Within HSE06 (relaxed in HSE06), F at an interstitial site in amorphous Ga-Zn oxide (Ga:Zn = 5:1 at. ratio) (site where it relaxes to a fluoride ion in charge state -1, F coordinated to two Ga atoms at 1.94 and 1.96 Å, EF at the CBM, relative to ½F₂) (remark: a learned potential made the glass; not checked against measurements; one site in one model) is found to have a formation energy (charge -1) of -3.57 eV.
Within RPBE//rev-vdW-DF2, SiH₃SiH₂ on Mo₃Si(110) with Si termination and an Br precoverage of 7.4 per nm² (supercell area of 1.35 nm²) (remark: the same calculation in rev-vdW-DF2 missed its lab check on clean surfaces; the layer rearranges into a higher form than its reference, and a lower one may exist; an adsorbed state may be short-lived) is found to have a formation energy (against SiH4(g) and H2(g)) of 1.29 eV.
cyclo[CCCH₂CH₂CCCH₂CH]* on Ir(100) was studied in RPBE//rev-vdW-DF2 (remark: the same calculation in rev-vdW-DF2 missed its lab check), where its formation energy (against CH4(g) and H2(g)) equals 9.31 eV.
Within DFT-HSE06, a near-interface carbon interstitial in Al₂O₃/4H-SiC(0001) (2.8 Å into the amorphous Al2O3 from interface 1, the Si face, (0001), of 4H-SiC against Al2O3, bonded to 1 Al + 2 O at charge +2, bonded to 2 Al + 1 H + 1 O at charge -2, Fermi level at the VBM of 4H-SiC, against graphite) (remark: one site in one model; its rebonding leaves an atom further out short of a bond; the defect moves or rebonds away from this site; not checked against measurements) is found to have a formation energy (charge 0) of 3.97 eV, a formation energy (charge -1) of 5.84 eV and a formation energy (charge -2) of 8.50 eV.
atomic H adsorbed on Ni-terminated δ-Ni₂Si(100) (axes b < a < c) precovered with 3.8 SiCl per nm² (supercell area of 1.05 nm²) was studied in RPBE//rev-vdW-DF2 (remark: the same calculation in rev-vdW-DF2 missed its lab check on clean surfaces), where its formation energy (against H2(g)) equals -0.20 eV and its change in adsorption energy from the clean surface (positive if weaker) equals -0.02 eV.
interstitial O near the interface of HfO2/SiO2 on Si0.75Ge0.25(001) strained to Si (0.0 Å into the Si0.75Ge0.25 from interface 1, the upper (001) face of Si0.75Ge0.25 against SiO2, bonded to 2 Si at charge 0, bonded to 2 Si at charge -2, Fermi level at the VBM of Si0.75Ge0.25, against O2 molecules) was studied in DFT-r2SCAN (remark: one site in one model; its rebonding leaves an atom further out short of a bond; not converged with the cell's size; not checked against measurements), where its formation energy (charge -1) equals -1.40 eV.
Within rev-vdW-DF2, adsorbed SiH₂I on tetragonal MoSi₂(112) (Si termination, 5.6 I/nm² preadsorbed) (supercell area of 1.24 nm²) (remark: this method missed its lab check on clean surfaces; the surface itself rearranges; the layer rearranges into a higher form than its reference, and a lower one may exist; an adsorbed state may be short-lived; the search may have missed a lower arrangement of the layer) is found to have a formation energy (against SiH4(g), HI(g) and H2(g)) of -0.81 eV and a change in adsorption energy from the clean surface (positive if weaker) of 0.90 eV.
Cu(CH3C(CH2)CH3) adsorbed on Al/Cu-terminated η2-CuAl(001) (axes b < c < a) was studied in optB88-vdW//rev-vdW-DF2 (remark: the same calculation in rev-vdW-DF2 missed its lab check), where its formation energy (against Cu(s), CH4(g) and H2(g)) equals 2.71 eV.